formula & space group & theory & remark & result \\
\hline
FeCuO$_{2}$F & Pnma & r2SCAN & - & maximum on-site magnetic moment 3.84 μB; μ$_{0M}$ 0.87 T; lowest energy among non-FM spin configurations, referenced to FM 5 meV per magnetic atom \\
CuMn$_{2}$TiO$_{6}$ (copper manganese titanium oxide) & P-1 & r2SCAN & the magnetic order is undecided & maximum on-site magnetic moment 3.86 μB; μ$_{0M}$ 0.00 T; lowest energy among non-FM spin configurations, referenced to FM -45 meV per magnetic atom \\
PbBrCl & P-62m & HSE06 & - & calculated smallest direct band-gap energy E$_{g}$,dir 3.62 eV \\
LiPbBr$_{3}$ (lithium lead bromide) & Cmcm & r2SCAN+rVV10 & - & D$_{calc}$ 5.80 g/cm^3; decomposition energy ΔE$_{d}$ (compound minus competing phases) -3 meV/atom; E$_{coh}$ per atom 3.16 eV atom⁻¹ \\